Computed values

compound, system, functional, remark, electric potential of the vacuum above relative to the vacuum below [V]
single-layer ZrSe2 stacked on polar single-layer In2S3 with the α-In2Se3 structure, "1×1 on 1×1 cells, the polar layer strained to fit, the polar layer's dipole towards ZrSe2, which lies on its fourfold side", optB86b-vdW, not checked against measurements, 1.462